crystal	symmetry	system	method	remark	result
Co4AgAl5	P4/mmm	(110) surface, 4.0 Å film	SG4	-	mean density of states in a window of roughly ±0.2 eV centred on EF 1.195 states/eV per atom
Na₂CdTiO₄	I4̄	(100) facet, film thickness 12.7 Å	MS-PBEl	-	conduction band minimum below the vacuum level 3.18 eV
YRhNiB₂C	I4̄m2	(100) facet, film thickness 7.2 Å	DFT (PBEsol)	-	electron work function 4.28 eV
Ac₂S₂Te	P3̄m1	(112̄0) facet, film thickness 9.7 Å	HISS	doubtful: it includes the strain energy of another functional's geometry	surface energy per unit area 0.69 J m-2
MgRhCu₂	P4/mmm	-	DFT-LDA	-	mean density of states in a window of roughly ±0.4 eV centred on EF 0.519 states/eV per atom
CaMgYZn	F4̄3m	aluminum incorporated on the zinc sublattice (AlZn), site fraction 1/8	AM05	-	mean density of states in a window of roughly ±0.4 eV centred on EF 0.738 states/eV per atom
Ga₃Al₅N₇As	Cm	neutral vacancy on the aluminum sublattice (VAl) (site 5 of 5), 32-atom host supercell, chemical potentials taken from the elemental phases	DFT (PBEsol)	-	energy of formation 6.76 eV
CdZnGeO₄	Cm	neutral fluorine in an interstitial position (Fᵢ), 28-atom host supercell, chemical potentials taken from the elemental phases	HSE06 hybrid DFT	doubtful: it includes the strain energy of another functional's geometry	energy of formation 0.24 eV
Li₂CaY₃S₆	C2/m	-	DFT (PBEsol)	-	polycrystalline longitudinal sound velocity 5.732 km s⁻¹; polycrystalline shear wave velocity 3.386 km s⁻¹; Debye temperature from elastic constants 409.8 K
VSnS₂Se₂	P2/m	ultrathin sheet, 2 layers thick	rev-vdW-DF2	-	electron work function 5.82 eV
Co₆ZnCd₂Si₃	Cmmm	-	SevenNet-0 (machine-learned potential)	-	cell volume per atom 12.5 A^3/atom
HfAuCu₄	F4̄3m	neutral vacancy on the copper sublattice (VCu), 24-atom supercell	r2SCAN-L	-	mean density of states in a window of roughly ±0.4 eV centred on EF 0.413 states/eV per atom